isolated TiO₂(101) slab of 6 cation layers cleaved from bulk anatase (I41/amd), 2×1 in-plane supercell, bare slab, 1 Sr replacing Ti plus 1 O vacancy in a 39 Å² cell, dopants in the topmost cation layer
functional: one-shot HSE06 on r2SCAN+rVV10 orbitals and geometries
remark: the same calculation in r2SCAN+rVV10 missed its lab check; includes a lasting rearrangement of the host
segregation energy from the film's middle (negative if favorable): -1.411 eV per Sr